Computed values

o-phase Hf0.5Zr0.5O2(100) on an amorphous SiO2 layer, O atom (bonded to 2 Hf at 1.99 to 2.66 Å and 1 Zr at 2.02 Å; 2.9 Å from the defect's centre; 3.1 Å into the orthorhombic Hf0.5Zr0.5O2 from the interface) at an O vacancy (charge 0; 4.5 Å into the orthorhombic Hf0.5Zr0.5O2 from the interface) in a stack | HSE06 ΔSCF (remark: atoms' shifts narrowly missed their lab check; one small model of the interface; the alloy is an ordered stand-in) | core-level O 1s binding-energy shift (relative to the same atom without the defect): -0.15 eV
pristine (110) facet of Ta, ordered monolayer of the phosphonic acid C4H11O3P (R-PO(OH)2 → RPO3* + H2, R = butyl), molecules packed at 3.72 per nm², 2 to a cell | rev-vdW-DF2 (remark: not checked against measurements) | reaction energy per molecule (from the uncoated surface and the gas, negative if favourable): -4.32 eV | reaction energy per area (from the uncoated surface and the gas, negative if favourable): -16.1 eV/nm² | work function of the uncoated surface: 4.99 eV
additional Br atom in a-WSi2, averaged over cells, tunneling neglected | r²SCAN + harmonic transition-state theory (remark: not checked against measurements; a site's energy may be too low, if the glass itself settled; a most stable site has a host atom moved to another place, and a lower one may have been missed; mostly host atoms move at a saddle, so the prefactor is poor; leaves out a cell with no converged saddle; for H in metallic glasses such barriers are mostly above the measured ones; a learned potential made the glass; may be off by several orders of magnitude) | log10 of the diffusivity in m²/s (25 °C): -70.6 | log10 of the diffusivity in m²/s (100 °C): -57.8 | log10 of the diffusivity in m²/s (400 °C): -35.1
wurtzite AlN (P63mc), Sc on Al's site next to a vacancy of Al, charge -3, atom: Sc with 5 N at 1.94 to 2.65 Å, part of the defect | HSE06 ΔSCF on r²SCAN geometries (remark: such values missed their lab check, which had only other elements) | core-level Sc 2p binding-energy shift (relative to Sc on Al's site at charge 0): -1.65 eV